Q: What does r²SCAN give for S trapped at a vacancy of Si in Ni2Si (Pnma) (S next to 9 Ni)?
A: The minimum S-Ni distance is 2.21 angstrom and the d(S–V_Si) with the vacancy at the nearest ideal Si site is 0.12 angstrom.